Calculated properties

| crystal | symmetry | method | E$_{surf}$ [J/m^2] |
|---|---|---|---|
| rhombohedral La$_2$ON (10$\bar{1}$7) | R$\bar{3}$m | DFT-r2SCAN | 0.94 |